Simulation summary

Hg4TeSeS2 (space group Cm, no. 8) | Stillinger-Weber (force field) | cell volume per atom 27.8 Å³/atom
alpha-GeTe (space group R3m, no. 160), -1.5% biaxial strain in the (0001) plane | PET-OMat-S (machine-learned potential) | lowest Γ-point phonon frequency excluding acoustic modes (imaginary reported as negative) 111.1 cm^-1
trigonal Te, -0.8% uniaxial strain along [11-20] | PBE+D3(BJ) | cell length a 4.308 Å | lattice constant c 5.988 Å | ρ 6.638 g/cm³ | mean nearest-neighbour distance 2.917 Å | minimum first-shell distance around Te 2.916 Å | maximum distance from Te to its first-shell neighbors 2.919 Å [lab value: unstrained Te (hexagonal-rhombohedral, P3121): density = 6.24 g/cm³ (293 K); unstrained Te (α (γSe type), P3121): a = 4.457, c = 5.926 Å (298 K)]
SrFeSO2 (space group P4/mmm, no. 123) | PET-OMat-S (machine-learned potential) (remark: without LO-TO splitting) | highest optical phonon frequency at Γ 370 cm^-1
Ca6Ni2Sn7 (space group C2/m, no. 12) | GGA-PBE | net spin moment 0.00 μ_B/atom
GeBi2Te4, 2D sheet, +2% biaxial strain in its plane | GGA-PBE (remark: doubtful) | valence band maximum below the vacuum level 5.37 eV
HfWO5 (space group Pm, no. 6), +3.6% shear strain between [010] and [001] | r²SCAN | hole effective mass mh* harmonically averaged over directions 2.215 m_0 | total energy per atom referenced to zero strain 2.271 meV per atom | tangential stress 1.740 GPa
AlB3N4 (space group Pm, no. 6), +2% uniaxial strain along [100] | GFN1-xTB (tight binding) | calculated energy band gap 0.95 eV
NiIn3 (space group P4/mmm) | GGA-PBE | B0 50 GPa
MgCd2Zn5S8 (space group P3m1, no. 156), on the lattice of MgCd2Zn5Se8 | GGA-PBE | mean nearest-neighbour distance 2.506 Å | S-site bond length averaged over the 4 nearest neighbours 2.547 Å
PbSnAs2 (space group R3m, no. 160) | SevenNet-l3i5 (machine-learned potential) (remark: doubtful: it includes the strain energy of another functional's geometry) | E_f -0.04 eV atom⁻¹
V2WMoS8 (space group P-6m2, no. 187), +2% uniaxial strain along [1-100] | GGA-PBE | DOS near EF (about ±0.4 eV) 0.266 states/eV per atom | near-EF spin polarization -24.82 % | largest local magnetic moment (spin contribution) 0.941 μ_B
Ti4FeIr2Cu (space group R-3m, no. 166) | GGA-PBEsol | cell volume per atom 14.0 Å³/atom
La3TiAl2O9 (space group P4/mmm, no. 123) | r²SCAN | net spin moment 0.05 μ_B/atom
SiSSe (space group P3m1) | LDA | cell volume per atom 19.0 Å³/atom
In2Ga3Sb5 (space group R3m) | GGA-PBEsol | E_f -0.08 eV atom⁻¹